First-principles data

When rhombohedral C5 Mo1 Nb2 Ta2 in R$\bar{3}$m, rhombohedral (+3% biaxial strain in the (0001) plane) is calculated with DFT-r2SCAN, the calculated band gap is 0.00 eV.